Calculated properties

r2SCAN+rVV10 with PBEsol's Born charges and ε∞ gives a perovskite SrTiO3 supercell of 8 formula units with 1 Sr replaced by Bi and another 1 by Na (most stable configuration found, fully relaxed, P1 symmetry, pseudocubic a ≤ b ≤ c, clamped single-domain values at 0 K) (remark: this method missed its lab check; a very soft mode makes the permittivity uncertain along one axis; functionals disagree over twofold along one direction; functionals give different space groups; the cell is polar, so this may be a frozen ferroelectric's response; its force constants are noisier than usual; omits the quantum motion that keeps real SrTiO3 non-polar) a mean static permittivity of 365, a static permittivity along a of 181, a static permittivity along b of 850 and a static permittivity along c of 68.4.
PBEsol gives the tetragonal (P42/nmc) phase of HfO2 doped with Ba on 6.25% of cation sites, with 3.12% of the O sites vacant for charge compensation (εxx = εyy = 0% referred to the polar phase's (111) plane, this phase's own lowest-energy orientation, one SQS realization, Hf30Ba2O62) (remark: the same calculation in r2SCAN+rVV10 missed its lab check; the tetragonal cell is distorted, and is tetragonal only on average) a mean static permittivity (at fixed strain) of 29.7, a static permittivity normal to the film (at fixed strain, with its fourfold axis at about 55° to the film's normal) of 29.9, a lowest principal static permittivity (at fixed strain) of 24.3, a middle principal static permittivity (at fixed strain) of 30.3 and a highest principal static permittivity (at fixed strain) of 34.5.
r2SCAN+rVV10 gives polar orthorhombic (Pca21) ZrO2 with Si on 3.12% of the cation sites and Ti on 3.12% of the cation sites (stress-free, one quasi-random Zr30SiTiO64 cell) (remark: the polar phase is strongly distorted; linear only in small fields) a mean static permittivity (at fixed strain) of 43.2, a static permittivity along the long axis a (at fixed strain) of 20.1, a static permittivity along b (at fixed strain) of 35.0 and a static permittivity along the polar axis c (at fixed strain) of 74.6.
r2SCAN+rVV10 with PBEsol's Born charges and ε∞ gives the 8-formula-unit SrZrO3 perovskite supercell with 1 Mg substituted for Sr (stress-relaxed, space-group Pm, pseudocubic axes a ≤ b ≤ c, single-domain at 0 K, constant-strain conditions) (remark: this method missed its lab check; the cell is polar, so this may be a frozen ferroelectric's response) a mean static permittivity of 30.5, a static permittivity along a of 30.9, a static permittivity along b of 31.1 and a static permittivity along c of 29.6.
PBEsol gives ZrO2 (polar orthorhombic, No. 29) doped with Si and Ce on 3.12% and 3.12% of the cation sites respectively (0 GPa, Zr30SiCeO64 quasirandom supercell, single configuration) a mean static permittivity (at fixed strain) of 27.9, a static permittivity along the long axis a (at fixed strain) of 23.0, a static permittivity along b (at fixed strain) of 30.3 and a static permittivity along the polar axis c (at fixed strain) of 30.5.
r2SCAN+rVV10 predicts that monoclinic (P21/c) HfO2 with Eu on 18.8% of the cation sites and compensating vacancies on 4.69% of the O sites (stress-free, one quasi-random Hf26Eu6O61 cell) has a mean static permittivity (at fixed strain) of 17.2, a lowest principal static permittivity (at fixed strain) of 15.1, a middle principal static permittivity (at fixed strain) of 17.7 and a highest principal static permittivity (at fixed strain) of 18.6.